Simulation summary

According to rev-vdW-DF2 with HSE06 band edges, substitutional Bi on the As site in cubic Al4Sb3As (P-43m) (ordered alloy, chemical potentials referenced to the elemental phases) (remark: not checked against measurements) has a defect formation enthalpy with the Fermi energy at midgap of 1.12 eV and an equilibrium charge state for a mid-gap Fermi level of 0.00 e. At the rev-vdW-DF2 with HSE06 band edges level, an Au interstitial defect in cubic CaF2 (Fm-3m) (chemical potentials referenced to the elemental phases) (remark: a lower state may be missing; not checked against measurements) shows a defect formation enthalpy with the Fermi energy at midgap of 5.43 eV and an equilibrium charge state for a mid-gap Fermi level of 1 e. According to HSE, substitutional Au on the Y site in YAG (Al5Y3O12) (chemical potentials referenced to the elemental phases) (remark: a hybrid suits this metal reservoir poorly; not checked against measurements) has a defect formation enthalpy with the Fermi energy at midgap of 11.30 eV, an equilibrium charge state for a mid-gap Fermi level of -1 e, a ΔEf(q = +2) with the Fermi energy at the VBM of 10.60 eV, a ΔEf(q = +1) with the Fermi energy at the VBM of 10.97 eV, a ΔEf(q = 0) with the Fermi energy at the VBM of 11.92 eV and a ΔEf(q = -1) with the Fermi energy at the VBM of 14.45 eV. At the r2SCAN with HSE06 band edges level, interstitial Li in rhombohedral LaAlO3 (R-3c) (with the pure elements as reservoirs) (remark: a lower state may be missing; not checked against measurements) shows a defect formation enthalpy with the Fermi energy at midgap of 1.35 eV and an equilibrium charge state for a mid-gap Fermi level of 1 e. At the r2SCAN+rVV10 with HSE06 band edges level, substitutional Co on the As site in α-As2Se3 (Wyckoff site 4e with 3 Se neighbors at an average distance of 2.42 Å, chemical potentials set to those of the pure elements) (remark: not checked against measurements) shows a defect formation enthalpy with the Fermi energy at midgap of 0.63 eV and an equilibrium charge state for a mid-gap Fermi level of -1 e. According to r2SCAN with HSE06 band edges, substitutional Sc on the Zn site in zinc blende ZnSe (chemical potentials referenced to the elemental phases) (remark: not checked against measurements) has a defect formation enthalpy with the Fermi energy at midgap of -1.73 eV and an equilibrium charge state for a mid-gap Fermi level of 1 e. At the rev-vdW-DF2 with HSE06 band edges level, H on Te's site in Mg3CdTe4 (P-43m) (an ordered alloy, with the pure elements as reservoirs) (remark: not checked against measurements) shows a defect formation enthalpy with the Fermi energy at midgap of 2.45 eV and an equilibrium charge state for a mid-gap Fermi level of 1 e. According to HSE, substitutional I on the P site in zinc blende AlP (chemical potentials referenced to the elemental phases) (remark: not checked against measurements) has a defect formation enthalpy with the Fermi energy at midgap of 1.85 eV, an equilibrium charge state for a mid-gap Fermi level of 2 e, a ΔEf(q = +2) with the Fermi energy at the VBM of -0.44 eV, a ΔEf(q = +1) with the Fermi energy at the VBM of 1.46 eV and a ΔEf(q = 0) with the Fermi energy at the VBM of 3.57 eV. According to rev-vdW-DF2 with HSE06 band edges, substitutional Pt on the Li site in LiNbO3-type TaLiO3 (chemical potentials referenced to the elemental phases) (remark: not checked against measurements) has a defect formation enthalpy with the Fermi energy at midgap of 4.84 eV and an equilibrium charge state for a mid-gap Fermi level of 3 e. According to r2SCAN+rVV10 with HSE06 band edges, substitutional Te on the S site in 1T-HfS2 (P-3m1) (chemical potentials referenced to the elemental phases) (remark: not checked against measurements) has a defect formation enthalpy with the Fermi energy at midgap of 1.44 eV and an equilibrium charge state for a mid-gap Fermi level of 0.00 e. At the HSE level, substitutional Ba on the Zr site in ZrHfO4 (P21) (ordered alloy, chemical potentials referenced to the elemental phases) (remark: a hybrid suits this metal reservoir poorly; not checked against measurements) shows a defect formation enthalpy with the Fermi energy at midgap of 5.89 eV, an equilibrium charge state for a mid-gap Fermi level of -2 e, a ΔEf(q = 0) with the Fermi energy at the VBM of 8.47 eV and a ΔEf(q = -2) with the Fermi energy at the VBM of 11.63 eV. At the HSE level, a Co interstitial defect in tetragonal perovskite TiPbO3 (chemical potentials referenced to the elemental phases) (remark: a lower state may be missing; a hybrid suits this metal reservoir poorly; not checked against measurements) shows a defect formation enthalpy with the Fermi energy at midgap of 0.42 eV and a ΔEf(q = 0) with the Fermi energy at the VBM of 2.34 eV.